DFT results

Crystal & Symmetry & Case & Functional & Remark & Formation energy [eV] & expt. \\
\hline
AuCu3-type YSn3 & Pm-3m & neutral Y-on-Sn antisite, 32-atom cell, Y-rich & r²SCAN & doubtful & -1.47 & - \\
IrCuAl$_{4}$ & I422, no. 97 & neutral boron interstitial, 24 atoms per supercell, pure elements as reference & PET-OMat-S (machine-learned potential) & - & 0.74 & - \\
B2SbAs & R3m & neutral B vacancy (next to 1 As and 3 Sb), 32-atom cell, from the pure elements & LDA & doubtful: it includes the strain energy of another functional's geometry & 0.81 & - \\
NaBiSe$_{2}$ & R3m, no. 160 & neutral selenium antisite on the bismuth site, 32 atoms per supercell, pure elements as reference & MACE-MPA-0 (machine-learned potential) & - & 1.45 & - \\
ordered ZnS$_{0.5}$Se$_{0.5}$ & P3m1, no. 156 & neutral sulfur vacancy, 36 atoms per supercell, pure elements as reference & PBEsol & - & 3.82 & - \\
InGaAl₂N₄ & Pm, monoclinic & neutral copper interstitial, 32-atom cell, from the pure elements & MS2 & doubtful: it includes the strain energy of another functional's geometry & 5.01 & - \\
ScAl2InO6 & R3 & neutral Al vacancy (site 1 of 2), 40-atom cell, from the pure elements & r²SCAN & - & 13.04 & - \\
ordered Si$_{0.5}$Ge$_{2.5}$N$_{4}$ & Pm, no. 6 & neutral germanium vacancy (site 2 of 5), 28 atoms per supercell, pure elements as reference & PET-OMat-S (machine-learned potential) & - & 8.85 & - \\
rhombohedral graphite (carbon) & R$\bar{3}$m, no. 166 & neutral monovacancy, (0001) biaxial strain ε = -0.75%, 32-atom cell, relative to the pure elements & rev-vdW-DF2 & - & 7.84 & C (graphite, P63/mmc): vacancy formation energy = 7 eV \\
ordered Mg$_{0.5}$Zn$_{0.5}$O & P3m1, no. 156 & neutral magnesium vacancy, 36 atoms per supercell, pure elements as reference & PBEsol & - & 8.49 & - \\
HfTaSi2 & P4/mmm & neutral Si vacancy (next to 4 Hf and 2 Ta), 32-atom cell, from the pure elements & PBEsol & - & 1.79 & - \\
BiSbTe$_{3}$ & C2/m, no. 12 & neutral bismuth antisite on the antimony site, 30 atoms per supercell, pure elements as reference & LDA & doubtful: it includes the strain energy of another functional's geometry & -0.27 & - \\
CeAl2 & Fd-3m & neutral Al vacancy, 24-atom cell, Al-rich & PBEsol & - & 2.07 & - \\
NbWO$_{4}$ & P$\bar{6}$m2, no. 187 & neutral oxygen vacancy (next to 3 Nb), 24 atoms per supercell, pure elements as reference & r²SCAN & doubtful: it includes the strain energy of another functional's geometry & 4.67 & - \\
ordered Hf$_{0.25}$Ti$_{0.75}$O$_{2}$ & P$\bar{4}$m2, no. 115 & neutral hafnium antisite on the titanium site (site 1 of 2), 48 atoms per supercell, pure elements as reference & PET-OMat-S (machine-learned potential) & - & -1.44 & - \\
Mg3CdZn2O6 & P3m1 & neutral Zn-on-Mg antisite (site 2 of 3), 36-atom cell, from the pure elements & r²SCAN & - & 2.55 & - \\